compound, theory, remark, log10 of an upper bound on the high-pressure rate constant in s⁻¹ at 200 °C, log10 of an upper bound on the high-pressure rate constant in s⁻¹ at 300 °C, log10 of an upper bound on the high-pressure rate constant in s⁻¹ at 400 °C
gas-phase reaction [LuH3]2 → 2 LuH3, a collision-limit estimate on CCSD(T)//PBE0-D3(BJ), not checked against measurements, -9.4, -4.4, -0.9
gas-phase reaction TaCl4Br → TaCl3Br + Cl, a collision-limit estimate on CCSD(T)//PBE0-D3(BJ), not checked against measurements, -20.4, -13.8, -9.2